DFT results

HSE06 gives O on N's site next to Zr on Al's site in wurtzite AlN (space group P63mc) (in its lowest form at each charge) (remark: not checked against measurements) a change in charged-state formation energy at EF = VBM, q = -1, hydrostatic ΔV/V = -1.5% of 267 meV, a change in charged-state formation energy at EF = VBM, q = -1, hydrostatic ΔV/V = +1.5% of -264 meV, a strain-induced shift in formation energy under -2% in-plane biaxial strain on (001), q = -1, EF = E_VBM of 689 meV, a strain-induced shift in formation energy under +2% in-plane biaxial strain on (001), q = -1, EF = E_VBM of -714 meV, a strain-induced shift in formation energy for the lowest-energy defect orientation, uniaxial stress along [100], -1% strain, q = -1, EF = E_VBM of 123 meV and a strain-induced shift in formation energy for the lowest-energy defect orientation, uniaxial stress along [100], +1% strain, q = -1, EF = E_VBM of -138 meV.